Calculated properties

crystal, symmetry, functional, result
Ca3Mn4N7, P1, r²SCAN, heat of formation -0.72 eV atom⁻¹
KNiSe, Pnma, r²SCAN, crystal density 3.97 g/cc; signed distance to the hull of all other phases (positive above) 99 meV atom⁻¹; cohesive energy of the solid 3.38 eV atom⁻¹; electronic DOS g(EF) 0.40 per eV per atom